Crystal  Space group  Method  Result
V6SiC3  #11  DFT-r2SCAN  mean Bader atomic volume of vanadium 9.6 Å^3; mean Bader atomic volume of silicon 16.7 Å^3; mean Bader atomic volume of carbon 11.2 Å^3
Sr3Ni4Cu4  I-43m  DFT-r2SCAN  mean Bader atomic volume of strontium 19.0 Å^3; mean Bader atomic volume of nickel 15.6 Å^3; mean Bader atomic volume of copper 20.5 Å^3
Tl2RbCs3Br6  #12  r²SCAN+rVV10  mean Bader atomic volume of cesium 40.2 Å^3; mean Bader atomic volume of rubidium 29.4 Å^3; mean Bader atomic volume of thallium 34.6 Å^3; mean Bader atomic volume of bromine 45.3 Å^3
In3PdNi2Y3  #189  DFT-r2SCAN  mean Bader atomic volume of yttrium 16.1 Å^3; mean Bader atomic volume of nickel 22.2 Å^3; mean Bader atomic volume of palladium 22.0 Å^3; mean Bader atomic volume of indium 23.9 Å^3
C2H9CoNO7P2  #2  r²SCAN+U+rVV10  mean Bader atomic volume of nitrogen 15.5 Å^3; mean Bader atomic volume of hydrogen 3.4 Å^3; mean Bader atomic volume of cobalt 9.5 Å^3; mean Bader atomic volume of carbon 9.3 Å^3; mean Bader atomic volume of phosphorus 3.5 Å^3; mean Bader atomic volume of oxygen 15.7 Å^3
Na2ZnGe2S6  Cc  DFT-r2SCAN  mean Bader atomic volume of sodium 10.6 Å^3; mean Bader atomic volume of zinc 13.1 Å^3; mean Bader atomic volume of germanium 12.6 Å^3; mean Bader atomic volume of sulfur 32.8 Å^3
Ir5Fe4V4  #87  DFT-r2SCAN  mean Bader atomic volume of vanadium 9.4 Å^3; mean Bader atomic volume of iron 11.8 Å^3; mean Bader atomic volume of iridium 17.9 Å^3
PtRuGd2  #123  DFT-r2SCAN  mean Bader atomic volume of gadolinium 16.4 Å^3; mean Bader atomic volume of ruthenium 24.3 Å^3; mean Bader atomic volume of platinum 26.1 Å^3